DFT results

Calculations on the interstitial-substitutional O-S pair (S on the Mo site) in Mo (Im-3m) (108-site supercell) with r2SCAN yield an O–S distance in the lowest-energy configuration found of 2.39 Å.